cubic Mg4GeSiO8 (space group F-43m) | PBEsol (remark: without LO-TO splitting) | top zone-centre optical mode: 779 cm^-1
orthorhombic CoNi3Si8 (space group Cmmm), biaxial ε_∥ = +0.5%, (001) plane | WC | V/N: 13.0 Å³ per atom